DFT results

When AlGaSTe2 (Cc, monoclinic) is calculated with MACE-MPA-0 (machine-learned potential), the cell volume per atom is 30.1 Å3/atom.